First-principles data

Task: estimate the LDA on r2SCAN geometries result for the coherent twin boundary through the anions on (111) in ZrN (Fm-3m) (remark: not checked against measurements).
Answer: planar fault energy 1131 mJ/m²

Task: estimate the r2SCAN+rVV10 result for a free-standing (111) film of 5 cation layers cut from polar orthorhombic (Pca21) HfO2 (polar axis c, in-plane lattice relaxed, with areas as cut, bare) (remark: not checked against measurements).
Answer: polar displacement at the film center normalized to the bulk value (along the bulk polar direction) 77 %, magnitude of the in-plane relative cation–anion displacement in the middle of the slab 0.222 angstrom and relative cation–anion displacement at the centre of the film (positive for cations shifted towards the positive surface) 0.068 angstrom

Q: What does r2SCAN+rVV10 give for isopropoxodimethylaluminium adsorbed on a full inhibitor layer of (dimethylamino)trimethylsilane (bound by SiMe3(NMe2) + H* → SiC3H9* + C2H7N; 2.8 per nm²) on a-SiO2 with an OH site density of 4.1 sites/nm² (1.45 nm² cell) (remark: not checked against measurements; one patch of a glass that a learned potential made; the slab has a lower form)?
A: The adsorption energy for molecular (undissociated) adsorption, negative if favorable is -0.66 eV.

Q: What does r2SCAN-D4//PBE0-D3(BJ) give for the gas-phase reaction Zr(MeCp)2Me(OMe) → Zr(MeCp)2Me + OMe (remark: not checked against measurements)?
A: The enthalpy of bond dissociation at 298 K is 406.7 kJ/mol.

Task: estimate the transition-state theory on rev-vdW-DF2//r2SCAN+rVV10 result for the reaction HfCl4 → HfCl3* + Cl* at a full inhibitor layer of CF3COOH (bound by CF3COOH → C2O2F3* + ½ H2; 6.3 per nm²), less one molecule per cell, on clean Ru(0001) (1.57 nm² cell, gas at 10 Pa) (remark: not checked against measurements; from a constrained structure, not a true saddle; includes a rearrangement of the surface; the inhibitors move aside, over an unknown barrier; the top may be a constrained point on the way into the layer; with estimated vibrations).
Answer: Arrhenius activation energy for reaction from the adsorbed state (250 °C) 1.15 eV, log10 of the surface reaction rate constant relative to the adsorbed state, k in s⁻¹, T = 250 °C 1.9, log10 of the backward rate constant (s⁻¹) at 250 °C -4.9 and log10 of the reaction probability at 250 °C -13.2

Q: What does HSE06 give for the F_i–F_i pair in IGZO (InGaZnO4) (P2/m) (with its cations ordered, in its lowest form at each charge) (remark: not checked against measurements)?
A: The ε(0/-2) − E_VBM at ΔV/V = -1.5% (hydrostatic) is 1.950 eV, the ε(0/-2) − E_VBM at ΔV/V = +1.5% (hydrostatic) is 2.022 eV, the (0/-2) charge transition level above the VBM at -2% biaxial strain in the (001) plane is 2.108 eV, the (0/-2) charge transition level above the VBM at +2% biaxial strain in the (001) plane is 1.834 eV, the CTL (0/-2) referenced to the valence band edge at -1% strain, uniaxial loading along [100] is 2.014 eV and the CTL (0/-2) referenced to the valence band edge at +1% strain, uniaxial loading along [100] is 1.967 eV.

Q: What does HSE06//r2SCAN+rVV10 give for the fluorinated (110) surface of rutile SnO2, with initial terminal and bridging F coverages of 4.7 and 4.7 nm⁻², respectively, after substituting 2 F for each of 3.1 O per nm² (1.29 nm² cell) (remark: a rebuilt layer, which a real surface needn't reach; sensitive to the slab's thickness)?
A: The vacuum-level shift ΔE_vac from the unmodified surface, with the slab-interior potential as reference is 0.83 eV.

Q: What does scalar-relativistic r2SCAN give for the tin–tantalum neutral-atom pair in isolation (lowest electronic state found)?
A: The highest occupied orbital eigenvalue εH at 0.9 Å is -4.49 eV, the highest occupied orbital eigenvalue εH at 1 Å is -4.77 eV, the highest occupied orbital eigenvalue εH at 1.1 Å is -4.69 eV, the highest occupied orbital eigenvalue εH at 1.2 Å is -5.28 eV, the highest occupied orbital eigenvalue εH at 1.3 Å is -5.21 eV and the highest occupied orbital eigenvalue εH at 1.4 Å is -5.02 eV.

Q: What does r2SCAN-D4//ωB97X-D3(BJ) give for the gas-phase ion-pair formation e⁻ + ZnHMe → ZnH⁺ + CH3⁻ + e⁻ (remark: not checked against measurements)?
A: The Eth (thermochemical, 0 K) is 11.15 eV.

Q: What does LDA give for perovskite SrTiO3 with 1 Bi for Sr and 1 Li for Sr in 4 formula units (lowest arrangement found, stress-free, space group Pm, pseudocubic axes a ≤ b ≤ c, single domain at 0 K and fixed strain) (remark: the same calculation in r2SCAN+rVV10 missed its lab check; the cell is polar, so this may be a frozen ferroelectric's response; omits the quantum motion that keeps real SrTiO3 non-polar)?
A: The orientationally averaged static dielectric constant is 78.0, the static κ along the a axis is 98.1, the εb(0) is 78.5 and the static permittivity parallel to the c axis is 57.6.

Q: What does rev-vdW-DF2 give for Ni(CO) on the Ni/Si-terminated NiSi(111) surface at an initial Si adatom coverage of 13.0 nm⁻² (1.16 nm² cell)?
A: The nearest-neighbour Ni_ads–Si_surf distance is 2.34 angstrom, the nearest-neighbour distance from adsorbate Ni to surface Ni is 2.66 angstrom, the intramolecular Ni–C bond length of the adsorbed species is 1.78 angstrom and the intramolecular C–O bond length of the adsorbed species is 1.15 angstrom.

Q: What does optB88-vdW//r2SCAN+rVV10 give for the reaction [C2H3O2]* + HfCp(NMe2)3 → NMe2* + [C2H3O2]Hf(C5H5)(NMe2)2 (HfCp(NMe2)3 = (cyclopentadienyl)tris(dimethylamido)hafnium) at a full inhibitor layer of acetic acid (bound by AcOH + NH2* → C2H3O2* + NH3; 4.3 per nm²), less one molecule per cell, on amorphous Si3N4, surface groups: 4.3 NH2/nm² + 4.3 NH/nm² (1.16 nm² cell) (remark: not checked against measurements; its edge-sharing tetrahedra may be unusually reactive; one patch of a glass that a learned potential made; the separated products may be too high; the slab has a lower form)?
A: The ΔE_rxn (separated reactants → separated products) is -0.85 eV.

Q: What does rev-vdW-DF2//r2SCAN+rVV10 give for the reaction SnH2* → Sn* + H2(g) (elimination from an adsorbed fragment; the group's H leaves with one of its own H atoms) bridging neighbouring atoms of two dimers in one row (Si and Si) on otherwise H-covered Si(001)-2×1 (2.36 nm² cell) (remark: not checked against measurements)?
A: The Ea is 1.42 eV and the ΔE‡_rev (adsorbed products → TS) is 1.07 eV.

Q: What does scalar-relativistic PBE0 give for the fluorine–iridium neutral-atom pair in isolation (lowest electronic state found, relative to the separate atoms) (remark: not checked against measurements; lacks spin-orbit coupling, which matters here)?
A: The E_int at R = 1.4 Å is 2.125 eV, the E_int at R = 1.5 Å is -1.102 eV and the E_int at R = 1.6 Å is -2.748 eV.

Task: estimate the RPBE//rev-vdW-DF2 result for CH2NC* → CHNC* + H* on Rh(111).
Answer: activation energy from the adsorbed reactant 1.08 eV

Task: estimate the DD-RSH-CAM result for interstitial Cr in zinc-blende GeSi (F-43m).
Answer: distance between Cr and its nearest neighbor Si in the +1 charge state 2.50 angstrom and distance between Cr and its nearest neighbor Si in the 0 charge state 2.49 angstrom

Task: estimate the rev-vdW-DF2//r2SCAN+rVV10 result for the SiH3Cl/Ge(100) adsorption system, bare p(2×2) substrate with buckled dimers (coverage 0.78 per nm², intact) (remark: the same calculation in r2SCAN+rVV10 missed its lab check; at best metastable, as a reacted form is lower in r2SCAN+rVV10).
Answer: ΔE_ads (negative means binding) -0.39 eV

Task: estimate the B2GP-PLYP-D3(BJ)//ωB97X-D3(BJ) result for the gas-phase dissociative ionization e⁻ + MoCl4(OMe) → MoCl3(OMe)⁺ + Cl + 2 e⁻ (remark: not checked against measurements).
Answer: Eth (thermochemical, 0 K) 10.37 eV

Q: What does HSE06 give for Sc_Y in cubic yttrium(III) oxide (Ia-3) (on the 8a site with 6 O neighbours at a mean 2.28 Å, with the pure elements as reservoirs) (remark: a hybrid suits this metal reservoir poorly; not checked against measurements)?
A: The formation energy ΔEf with the Fermi level at the center of the bandgap is 0.27 eV, the preferred defect charge q with the electron chemical potential at mid-gap is 0.00 e and the E_f(q = 0, EF = E_VBM) is 0.27 eV.

Task: estimate the ωB97M-V/C-PCM//B3LYP-D4 result for the aqueous cleavage of the Si-F bond of Si(OH)2F-F by acid hydrolysis with H3O⁺ (3 further explicit waters, etchant at 1 mol/L, an alternative to the lowest path found, associative path) (remark: this method missed its lab check; probably too high, as the hydronium must stay beside the bond).
Answer: Gibbs energy of activation at 25 °C taken as the largest increase from the reactants or any preceding minimum 106.2 kJ/mol

Task: estimate the r2SCAN with HSE06 band edges result for Pt_Mg in magnesia (MgO) (remark: spin-orbit coupling matters here, and is left out; less sure for a partly filled d or f shell; the host's gap may be too narrow).
Answer: E(2+/1+) - E_VBM 2.73 eV, E_CBM - E(2+/1+) 3.81 eV, E(1+/0) - E_VBM 3.34 eV, E_CBM - E(1+/0) 3.20 eV, E(0/1-) - E_VBM 4.99 eV and E_CBM - E(0/1-) 1.55 eV

Task: estimate the r2SCAN on r2SCAN+rVV10 geometries result for an N atom (in C3H9AlN; bonded to 3 C and Al) of reacted AlH3(NMe3) (split into C3H9AlN (on Ir) and 3 × H (on Ir)) on bare Ir(111) (coverage 0.98 per nm²) (remark: other products may be lower; the hole is probably overscreened in this small cell).
Answer: atoms-in-molecules (AIM) charge on N with the core vacancy present and its charge counted -1.21 e and ΔN_Bader of the adsorbate (core-hole state minus ground state, overestimates charge transfer) 0.53

Q: What does RPBE//rev-vdW-DF2 give for the splitting of SiH3CH2CHCH2* into CH2CHCH2* and SiH3* on the CoSi2(111) surface with silicon as the outermost layer (remark: not checked against measurements)?
A: The ΔEr (each adsorbed species calculated separately) is -0.57 eV.

Q: What does ωB97X-D3(BJ) give for gaseous PHBr2 (name: dibromophosphine)?
A: The net Hirshfeld charge on the P atom is 0.15 e, the net Hirshfeld charge on the H atom is 0.01 e and the Hirshfeld atomic charge of each Br is -0.08 e.

Task: estimate the transition-state theory on r2SCAN+rVV10 (no better than guessing on published processes) result for the initial uptake of MoCl5 after the inhibitor ethanol (100 Pa; a layer with a one-molecule gap in each cell wherever it stays) on pristine Mo(110) against a methylated amorphous SiO2 model of SiOCH bearing 2.8 Si-CH3 and 1.4 OH groups per nm² (precursor at 10 Pa) (remark: this method missed its lab check on sticking probabilities; first steps on ideal surfaces, not a film's selectivity; one patch of a glass that a learned potential made; the slab may have a lower form; this approach missed its lab check on selectivity; uptake on Mo(110) is rough; uptake on SiOCH is rough).
Answer: base-10 logarithm of the uptake rate on Mo(110) relative to SiOCH at 250 °C 3.3, base-10 logarithm of the uptake rate on Mo(110) relative to SiOCH at 400 °C 3.7 and base-10 logarithm of the uptake rate on Mo(110) relative to SiOCH at 550 °C 3.9

Task: estimate the r2SCAN+rVV10 result for a regular Al-O bond near the interface of Al2O3 on Al0.25Ga0.75N(0001) (1.6 Å into the amorphous Al2O3 from interface 1, the Ga face, (0001), of Al0.25Ga0.75N against Al2O3, total charge 0, reaction: Al-O + H2 → Al-H + H-O) (remark: one path at one site in one model; the end is hardly a minimum; not checked against measurements).
Answer: energy of the transition state relative to the final state 0.01 eV and total-energy change from initial to final state 0.38 eV

Q: What does r2SCAN give for MoGe2 (Pnma) (r2SCAN structure, axes b < a < c)?
A: The ρλ along the a axis at constant λ is 105 ×10⁻¹⁶ Ω m², the resistivity–mean free path product for transport along b, constant-λ approximation is 88.9 ×10⁻¹⁶ Ω m², the (ρ₀λ)_c, constant mean free path is 102 ×10⁻¹⁶ Ω m² and the ρλ product (constant mean free path, from the direction-averaged conductivity) is 98.0 ×10⁻¹⁶ Ω m².

Q: What does a collision-limit estimate on CCSD(T)//PBE0-D3(BJ) give for the gas-phase reaction TaF4(NHMe) → TaF4 + NHMe (remark: not checked against measurements)?
A: The upper bound on log10(k∞/s⁻¹) at 200 °C is -24.1, the upper bound on log10(k∞/s⁻¹) at 300 °C is -16.5 and the upper bound on log10(k∞/s⁻¹) at 400 °C is -11.3.

Task: estimate the r2SCAN+rVV10 result for an unsupported 5-cation-layer (111) slab cleaved from ferroelectric o-Hf0.5Zr0.5O2 (Pca21) (polar axis c, Hf and Zr in alternate planes, with 4 H2O taken up on each face and 1 × (H⁺ taken off on the positive face and H⁺ added on the negative face) per 45 Å² cell) (remark: not checked against measurements).
Answer: expansion (+) or contraction (−) of the 1–2 cation layer spacing relative to bulk (numbering starts at the face the polarization points toward) -0.5 %, expansion (+) or contraction (−) of the 2–3 cation layer spacing relative to bulk (numbering starts at the face the polarization points toward) -0.3 %, expansion (+) or contraction (−) of the 3–4 cation layer spacing relative to bulk (numbering starts at the face the polarization points toward) -0.1 % and expansion (+) or contraction (−) of the 4–5 cation layer spacing relative to bulk (numbering starts at the face the polarization points toward) -0.3 %

Task: estimate the r2SCAN ΔSCF on r2SCAN+rVV10 geometries result for a surface O atom (bonded to 2 Al, and to C of the adsorbate; 1.9 Å below the adsorbate-free surface's top heavy atom) beside intact adsorbed CF2 on Al2O3 (amorphous, 7.2 surface OH per nm²) (coverage 0.90 per nm²) (remark: its lab check passed, but had no case like this; one small patch, and a learned potential made the glass; the surface is metastable, as it has a lower form; at best metastable, as a reacted form is lower; a bond of the surface opens).
Answer: oxygen 1s ionisation energy referred to the adsorbate-free surface's vacuum level after calibration against a single measured line 537.28 eV, O 1s chemical shift referenced to the substrate's own O 1s line 1.25 eV, initial-state term of ΔEB(O 1s) relative to the substrate line 0.76 eV and core-hole screening contribution to the O 1s BE shift relative to the substrate signal 0.49 eV

Task: estimate the rev-vdW-DF2 result for an ordered monolayer of the sulfonic acid C12H26O3S (R-SO3H → RSO3* + ½ H2, R = dodecyl) on clean Cu(100) (5.26 molecules per nm², 2 per cell) (remark: not checked against measurements).
Answer: reaction energy per molecule relative to the uncoated surface and gas-phase molecules (negative = favorable) -2.04 eV, reaction energy per unit area relative to the uncoated surface and gas-phase molecules (negative = favorable) -10.7 eV/nm² and bare-surface work function Φ0 4.81 eV

Q: What does r2SCAN give for a Zn atom (bonded to 5 O at 1.95 to 2.33 Å) in amorphous indium gallium zinc oxide with an atomic ratio of In:Ga:Zn = 1:2:1 (defect-free, quenched sample 1) (remark: such values missed their lab check; a learned potential made the glass)?
A: The ⁶⁷Zn NMR quadrupolar coupling parameter C_Q is 14.7 MHz and the quadrupolar asymmetry is 0.73.